With r²SCAN+rVV10, we obtain for the (001) surface of SbSe2 in C2/m (ending in Se over Sb, from the bulk band edges) an electron affinity of 4.0 eV.
With HSE06, we obtain for a native O interstitial (Oᵢ) in BaLa₂PtO₅ in P4/mbm (remark: further charges may be stable) a transition level above valence band (0/-1) of 1.22 eV, a transition level below conduction band (0/-1) of 2.45 eV, a transition level above valence band (-1/-2) of 2.27 eV and a transition level below conduction band (-1/-2) of 1.40 eV.